1. orthorhombic Sc2CrSbO8 (space group Cmmm), neutral antisite antimony on the scandium sublattice (Sb_{Sc}), supercell of 24 atoms: r²SCAN net spin moment of the cell 4 μB, largest spin moment on one atom 1.832 μB
2. hexagonal HgO, mercury-site manganese (Mn_{Hg}), 1/12 substitution: BEEF-vdW (remark: doubtful: the moment doesn't fit the electron count, so bands are partly filled on this k-mesh) net spin moment of the cell 4.558 μB, largest spin moment on one atom 4.010 μB
3. rock-salt PbSe, lead-site nickel (Ni_{Pb}), 1/16 substitution: GGA-PBEsol net spin moment of the cell 2 μB, largest spin moment on one atom 1.034 μB
4. LiLa2FeO6 (space group R-3), Au substituting for Fe, 1 in 4: GGA-PBEsol (remark: not the ground state) net spin moment of the cell 9 μB, largest spin moment on one atom 2.228 μB